Calculated properties

plutonium rhodium boride (PuRh3B2) (P6/mmm, No. 191); PET-OMat-S (machine-learned potential); E_f: -0.58 eV per atom